DFT results

[HSE06] Ba2Ag6In [P-3m1]: theoretical bandgap = 0.00 eV
[HSE06] HfV3 [P4/nmm]: theoretical bandgap = 0.00 eV
[HSE06] Be2SbN3 [#36]: theoretical bandgap = 3.23 eV
[GW (G0W0 from r²SCAN)] ZnY2SiN4 [#121]: theoretical bandgap = 1.77 eV